Computed values

- gaseous RuH(PF3)4⁺, singlet, cation of: hydridotetrakis(trifluorophosphine)ruthenium: ωB97X-D3(BJ) maximum P–Ru–P valence angle 175 degrees